Computed values

CoFeLi2P2 (P-4m2, No. 115), +1% (001) biaxial strain by DFT (PBEsol) (remark: doubtful: the average over energy may be far from the value at the Fermi level itself, and can even change the other way) => density of states within about 0.2 eV of the Fermi level 0.245 states/eV per atom
W2Ta (Fmmm, No. 69) by r²SCAN+SOC => density of states within about 0.2 eV of the Fermi level 0.434 states/eV per atom, mean Fermi velocity 7.276 10⁵ m/s
NbTa2TiN4 (R3m, No. 160), at 6 GPa by DFT (r2SCAN) => density of states within about 0.2 eV of the Fermi level 0.409 states/eV per atom
Ta3As5 (Pmmm, No. 47), at 12 GPa by SCAN => density of states within about 0.2 eV of the Fermi level 0.506 states/eV per atom
MoHfP2 (Imm2, No. 44) by LDA (VWN) => density of states within about 0.2 eV of the Fermi level 0.207 states/eV per atom, mean Fermi velocity 2.935 10⁵ m/s
HgSn2SeTe2 (P-3m1, No. 164), -1.5% (0001) biaxial strain by rSCAN => density of states within about 0.2 eV of the Fermi level 0.354 states/eV per atom
ReTaS2Te2 (P3m1, No. 156), biaxially strained by +1.5% in the (0001) plane, cell otherwise fixed by DFT (LDA) => density of states within about 0.2 eV of the Fermi level 0.841 states/eV per atom
ZrN (P63/mmc) by DFT (r2SCAN) => density of states within about 0.2 eV of the Fermi level 0.316 states/eV per atom, shear modulus (Hill average) 125.7 GPa, Young's modulus (Hill average) 320.8 GPa, elastic constant C11 428.9 GPa, elastic constant C12 103.2 GPa, elastic constant C13 139.7 GPa [experiment: ZrN (fcc, Fm-3m): Young's modulus = 510 GPa; ZrN (rock salt, Fm-3m): shear modulus = 153 GPa (average shear modulus)]
TiMoN2 (P-6m2) by DFT (PBEsol) => density of states within about 0.2 eV of the Fermi level 0.346 states/eV per atom, mean Fermi velocity 2.081 10⁵ m/s
Sn2Fe5HfGe2 (Cm, No. 8), +2% (100) biaxial strain by DFT (PBE) => density of states within about 0.2 eV of the Fermi level 0.714 states/eV per atom, spin polarisation near the Fermi level -29.15 %, largest spin moment on one atom 2.489 μB, energy relative to the unstrained cell 8.682 meV/atom, mean in-plane stress, positive in tension 3.995 GPa
lanthanum vanadite (Pm-3m, No. 221), at 2 GPa by SCAN => density of states within about 0.2 eV of the Fermi level 0.581 states/eV per atom, spin polarisation near the Fermi level 100 %, largest spin moment on one atom 1.733 μB [experiment: LaVO3 (phase not stated) at ambient pressure: ordered moment = 1.31 μB (for V, 4.2 K)]
C15 Co2Ti (Fd-3m, No. 227) by LDA (VWN) => density of states within about 0.2 eV of the Fermi level 1.451 states/eV per atom, largest spin moment on one atom 0.000 μB
AlCuNi (I4mm, No. 107), biaxially strained by +2% in the (100) plane, cell otherwise fixed by RPBE => density of states within about 0.2 eV of the Fermi level 0.462 states/eV per atom, mean Fermi velocity 6.324 10⁵ m/s
PdPtSi2 (P21, No. 4), constrained to the CoPdSi2 lattice by DFT (r2SCAN) => density of states within about 0.2 eV of the Fermi level 0.224 states/eV per atom
Ta2PdS3Se3, nanosheet, uniaxial ΔL/L_0 = +2.4% along the in-plane direction orthogonal to a shortest lattice vector by DFT (PBE) => density of states within about 0.2 eV of the Fermi level 0.133 states/eV per atom, energy relative to the unstrained cell 4.848 meV/atom, uniaxial stress, positive in tension 1.903 N/m
WZrSnSe6 (P3m1, No. 156), at 2 GPa by PBE+rVV10L => density of states within about 0.2 eV of the Fermi level 0.237 states/eV per atom
dinickel germanide (P63/mmc, No. 194), at 5 GPa by DFT (LDA) => density of states within about 0.2 eV of the Fermi level 0.619 states/eV per atom
antiperovskite GaCr3N (Pm-3m, No. 221), +1% (001) biaxial strain by SCAN => density of states within about 0.2 eV of the Fermi level 0.885 states/eV per atom
Au5Ag3 (I4/mmm, No. 139), +1% (110) biaxial strain by DFT (PBEsol) (remark: doubtful: the k-mesh, or the interpolation on it, may be too coarse) => density of states within about 0.2 eV of the Fermi level 0.272 states/eV per atom
Ca3SiGe5 (R3, No. 146), -1.6% (0001) biaxial strain by DFT (PBE) => density of states within about 0.2 eV of the Fermi level 0.108 states/eV per atom, energy relative to the unstrained cell 4.803 meV/atom, mean in-plane stress, positive in tension -2.066 GPa
W2NbCN2 (Cm, No. 8) by WC => density of states within about 0.2 eV of the Fermi level 0.304 states/eV per atom
ordered Hf0.25Ti0.75N (Cmmm, No. 65), +1% (001) biaxial strain by DFT (PBE) => density of states within about 0.2 eV of the Fermi level 0.435 states/eV per atom
Al2B2N3Sb (Amm2, No. 38), at 8 GPa by DFT (PBEsol) => density of states within about 0.2 eV of the Fermi level 0.165 states/eV per atom
GaAuCs2I6 (P4/mmm, No. 123) by DFT (PBE) (remark: doubtful) => density of states within about 0.2 eV of the Fermi level 0.135 states/eV per atom